According to HSE06, gamma-Si<sub>3</sub>N<sub>4</sub> ([111] axis strained by +4.5%, remaining dimensions unchanged) has a calculated direct gap E<sub>g</sub>,dir of 4.330 eV. In experiments on unstrained Si3N4 (c (cubic), Fd-3m), the band gap is 4.8 eV. According to AM05, wolframite InTaO4 (space group P2/c) has a calculated direct gap E<sub>g</sub>,dir of 3.657 eV. According to M06-2X, Ga7PSb6 (space group I-4m2) has a calculated direct gap E<sub>g</sub>,dir of 3.051 eV. At the HSE06 level, CsPbSbBr<sub>6</sub> (space group P312) shows a calculated direct gap E<sub>g</sub>,dir of 3.503 eV.